Simulation summary

Within r2SCAN meta-GGA, B2CRh2U in I4/mmm, tetragonal is found to have a total magnetic moment per atom of 0.00 μB/atom.
Within r2SCAN+rVV10, Cl7Na3Ru in Cm, monoclinic is found to have a formation enthalpy of -1.46 eV atom⁻¹.
SrCa2ZnN in P4/mmm was studied in r2SCAN+rVV10, where its opaque-surface solar absorptance α_sol equals 61 %, its visible light transmittance of a 10 nm film equals 56 %, its spectral width of the indefinite-permittivity range equals 0.00 eV and its average interband contribution to Im(ε) in the 800–2500 nm range equals 20.
C10H21Br2N3 in P2_1, monoclinic was studied in r2SCAN+rVV10, where its Bader partial charge averaged over C sites equals 0.29 e, its Bader partial charge averaged over H sites equals 0.11 e, its Bader partial charge averaged over N sites equals -1.26 e and its Bader partial charge averaged over Br sites equals -0.76 e.
Within r2SCAN meta-GGA, CrF12Rb6 in P-1, triclinic is found to have a calculated smallest valence-to-conduction band separation at the same k-point of 0.89 eV.
Within r2SCAN meta-GGA, Rh5Sc2Te in Pbam, orthorhombic is found to have a D(EF) with spin-orbit interaction of 0.46 per eV per atom.
Cr2F8W in P-1, triclinic was studied in r2SCAN+U, where its 3d orbital population per Cr atom (occupied states) equals 4.3, its Cr 3d-band center vs. VBM (occupied states) equals -1.53 eV, its 5d orbital population per W atom (occupied states) equals 3.3, its W 5d-band center vs. VBM (occupied states) equals -5.03 eV, its 2p orbital population per F atom (occupied states) equals 5.6 and its F 2p-band center vs. VBM (occupied states) equals -6.07 eV.
Cd2F10HP in P-1, triclinic was studied in r2SCAN meta-GGA, where its DOS effective mass md* of the conduction band equals 0.54 m₀, its conduction band effective density of states Nc at 300 K equals 1e+19 cm⁻³, its energy of the next conduction band above the lowest one equals 2.36 eV, its effective hole mass equals 6.9 m₀, its valence band DOS mass equals 14 m₀ and its effective DOS Nv (T = 300 K) equals 1.2e+21 cm⁻³.
IrSc4Zn3 in P4/mmm, tetragonal was studied in r2SCAN meta-GGA, where its intensity reflection coefficient at 450 nm equals 41 %, its intensity reflection coefficient at 550 nm equals 47 %, its intensity reflection coefficient at 633 nm equals 49 % and its intensity reflection coefficient at 650 nm equals 49 %.
MnNiSe2 in P-3m1, trigonal was studied in r2SCAN meta-GGA, where its average spin moment ms per Ni site including the moments it induces equals 1.54 μB and its average spin moment ms per Mn site including the moments it induces equals 4.53 μB.
Sr2LaNbN4 in Pmn21 was studied in r2SCAN meta-GGA, where its energy spacing of the two uppermost valence bands equals 0.13 eV.
Within r2SCAN+rVV10, AuPSe3Sn in P-1, triclinic is found to have a Vzz(Sn) of -12.3 ×10²¹ V/m², an asymmetry parameter of the electric field gradient at Sn of 0.40, a Vzz(P) of -8.42 ×10²¹ V/m² and an asymmetry parameter of the electric field gradient at P of 0.12.
Within r2SCAN meta-GGA, In4PdPtY2 in Amm2, orthorhombic is found to have a mean Bader atomic volume of yttrium of 16.8 Å^3, a mean Bader atomic volume of palladium of 23.5 Å^3, a mean Bader atomic volume of platinum of 26.8 Å^3 and a mean Bader atomic volume of indium of 23.0 Å^3.
Within r2SCAN meta-GGA, YbMnGe in Pnma is found to have a C11 of 137 GPa, a C12 of 30.0 GPa, a C13 of 35.1 GPa, a C22 of 127 GPa, a C23 of 52.2 GPa and a C33 of 98.5 GPa.
Within r2SCAN meta-GGA, AuVZn in Cmcm, orthorhombic is found to have a total magnetic moment per atom of 0.00 μB/atom.
Within r2SCAN meta-GGA, AgFePd2 in P4/mmm, tetragonal is found to have a normalized volume derivative of the magnetic moment, (V/M)(dM/dV) of 0.17 and a B of 149 GPa.
Within r2SCAN+rVV10, C17H18O3 in Cc is found to have a ΔE_hull of 192 meV atom⁻¹, a cohesive energy (E_coh) of 4.94 eV atom⁻¹ and a density of 1.37 g/cm3.
CoNiPd2Te6 in R3, rhombohedral was studied in r2SCAN meta-GGA, where its magnitude of CQ(Co) equals 4.19 MHz and its highest nuclear quadrupole resonance frequency of cobalt equals 0.897 MHz.
MnPdTe6 in R-3, rhombohedral was studied in r2SCAN+rVV10, where its mean Bader atomic volume of manganese equals 12.1 Å^3, its mean Bader atomic volume of palladium equals 18.4 Å^3 and its mean Bader atomic volume of tellurium equals 29.2 Å^3.
AgO9P3 in C222_1, orthorhombic was studied in r2SCAN meta-GGA, where its b-axis hole effective mass equals 0.92 m₀, its m*h,a equals 0.98 m₀ and its hole effective mass along c equals 23 m₀.
F9Hg2K3Na in P-3m1, trigonal was studied in r2SCAN meta-GGA, where its density of states at the Fermi level equals 0.16 per eV per atom.
ClHoO3Te in Pnma, orthorhombic was studied in r2SCAN meta-GGA, where its energy spacing of the two uppermost valence bands equals 0.00 eV.
AlBa2Cu3Ge4 in P-4m2, tetragonal was studied in r2SCAN meta-GGA, where its 4s orbital population per Ge atom (occupied states) equals 1.6, its DOS-weighted average of E − EF over occupied Ge 4s states equals -8.24 eV, its 4p orbital population per Ge atom (occupied states) equals 3.4 and its DOS-weighted average of E − EF over occupied Ge 4p states equals -2.60 eV.
Within r2SCAN+U, BFe2O4 in Pc, monoclinic is found to have a 3d orbital population per Fe atom (occupied states) of 5.9, a Fe 3d-band center vs. VBM (occupied states) of -5.15 eV, a 2p orbital population per B atom (occupied states) of 1.0, a B 2p-band center vs. VBM (occupied states) of -6.58 eV, a 2p orbital population per O atom (occupied states) of 5.1 and an O 2p-band center vs. VBM (occupied states) of -4.79 eV.